Computed values

Within r²SCAN, AlGa₂InO₆ (Pna2₁) is found to have a net moment of 0.0 μB/atom.
Within r²SCAN, Cr₃ScMg₂S₈ (R3̄m) is found to have a net moment of 0.0 μB/atom.
hexagonal InErO₃ was studied in r2SCANh (remark: 4f moments left out), where its net moment equals 0.0 μB/atom.
ZrY₃F (Pm3̄m) was studied in r2SCAN+rVV10, where its net moment equals 0.0 μB/atom.
Within r²SCAN, TaTiN₂ (P4/mmm) is found to have a net moment of 0.0 μB/atom.
Within r²SCAN, CaNi2Cu3 (P6/mmm) is found to have a net moment of 0.0 μB/atom.
Zr₄AlN₃ (P6₃/mmc) was studied in r²SCAN, where its net moment equals 0.0 μB/atom.
InAg₃Sr₂ (Cm) was studied in revTPSS, where its net moment equals 0.0 μB/atom.
Zn₂ScGe (P4/mmm) was studied in r²SCAN, where its net moment equals 0.0 μB/atom.
Within HSE06, SnNaSbTe₃ (P3m1) is found to have a net moment of 0.0 μB/atom.
NaNO2 (Imm2) was studied in r²SCAN, where its net moment equals 0.0 μB/atom.
Experiment gives MnPd2Sb (Fm-3m) a saturation moment per atom of 1.1 μB (L2_1 Heusler). L21 MnPd₂Sb was studied in r²SCAN, where its net moment equals 1.1 μB/atom.